r2SCAN run on AlZr3C2 MAX phase, dilute limit of Bi doping (remark: it replaces Al) finished: dissolution enthalpy under solute-saturated conditions = -0.92 eV, ΔV = 2.7 Å³ per solute atom
r2SCAN run on L10 PtNi in P4/mmm, tetragonal, dilute limit of Ba doping (remark: it replaces Ni) finished: dissolution enthalpy under solute-saturated conditions = 5.43 eV, ΔV = 22.6 Å³ per solute atom